DFT results

vdW-DF-C09 gives CaLaPd2P2 in C2/m a mean density of states in a window of roughly ±0.4 eV centred on EF of 0.307 states/eV per atom.

BEEF-vdW gives Co6PdNi in P3m1 a net spin moment of 1.37 μB per atom.

r2SCAN+SOC predicts that Zr2RuZn in P4/mmm has a mean density of states in a window of roughly ±0.4 eV centred on EF of 0.492 states/eV per atom.

LDA gives a (100) slab of VGeSb (approximately 7 Å thick, indexed in the unit cell of the ordered structure) a work function φ of 4.66 eV.

LDA gives Sc4FeGa (1 1 0) in C2/c (12.5 Å thick) a mean density of states in a window of roughly ±0.2 eV centred on EF of 1.141 states/eV per atom.

HSE06 predicts that BaPdBiSb in P21/m has a mean density of states in a window of roughly ±0.4 eV centred on EF of 0.331 states/eV per atom.

r²SCAN gives a (010) slab of Tl4InI5 (thickness ≈ 10 Å) a calculated energy band gap of 2.28 eV.

HSE06 predicts that FeIrGa (10-10) in P-62m (16.4 Å thick) has a mean density of states in a window of roughly ±0.2 eV centred on EF of 0.255 states/eV per atom, a spin polarization ratio near the Fermi energy of -7.67 % and a highest spin moment of any atom of 3.532 Bohr magnetons.

r2SCAN+SOC gives MgTi4Rh5 (1 1 0) in P4/mmm (6.6 Å thick) (remark: doubtful) a mean density of states in a window of roughly ±0.2 eV centred on EF of 0.500 states/eV per atom.

MACE-MPA-0 (machine-learned potential) predicts that RuSn3Pb5 in Amm2 has a formation enthalpy of 0.08 eV per atom.

PBEsol gives neutral P on the As site (P(As)) (site 4 of 5) in In2Ga5P2As5 in Imm2 (28-atom host supercell, chemical potentials taken from the elemental phases) a formation energy of -0.11 eV.

LDA predicts that a neutral missing S atom (V(S)) in a sheet of Nb2CSSe (supercell of 35 atoms) (remark: doubtful) has a work function φ of 5.29 eV.

PBEsol predicts that the (100) surface of Mg4RhNi in I422 (12.4 Å film) (remark: doubtful) has a mean density of states in a window of roughly ±0.2 eV centred on EF of 0.436 states/eV per atom.

r²SCAN predicts that a neutral Pd vacancy in Pd3In in P63/mmc (24-atom cell, Pd-rich) has a formation energy of 1.06 eV.

optB86b-vdW predicts that a Cd atom occupying a Ga lattice site (Cd(Ga)) in Sc4Ru2GaSn in R-3m (1 out of 4) has a mean density of states in a window of roughly ±0.4 eV centred on EF of 0.536 states/eV per atom.

PBEsol gives Sr2Sc2O5 in C2/m a formation enthalpy of -3.22 eV per atom.